With r²SCAN+rVV10, we obtain for the reaction SiH2Cl2(g) → SiH2Cl* + Cl* (dissociative adsorption; the two halves go to the two atoms of one dimer) at whichever two nearby dimer atoms give the lowest path (bare Si and bare Si) on clean Si(001)-2×1 with +1.5% in-plane biaxial strain (2.44 nm² surface cell) a zero-point correction to the activation barrier (from the adsorbed state) of 0.00 eV, a zero-point correction to the transition-state energy (relative to the separated reactants) of 0.01 eV, a zero-point correction to the adsorption energy before reaction of 0.02 eV and a zero-point correction to the reaction energy (from the separated reactants to the product) of 0.02 eV.

Calculations on the etch step (*O)3SiF + HCl(g) + H2O(g) → (*O)2SiClF + *OH + H2O(g) (HCl breaking the Si-O back bond, with H2O as the proton's relay) on amorphous SiO2 with 4.1 OH per nm² (at the Si that starts bonded to F at 1.58, O at 1.60, O at 1.61 and O at 1.63 Å, whose 1.63 Å bond breaks, 1.45 nm² cell) with r²SCAN+rVV10 (remark: one patch of a glass that a learned potential made; one site of one small amorphous model; the reference surface relaxed to a lower form; the surface is metastable, as it has a lower form) yield a zero-point correction to the activation barrier (from the adsorbed state) of 0.05 eV, a zero-point correction to the transition-state energy (relative to the separated reactants) of 0.19 eV, a zero-point correction to the co-adsorption energy of both molecules before reaction of 0.14 eV and a zero-point correction to the reaction energy (from the separated reactants to the separated products) of 0.09 eV.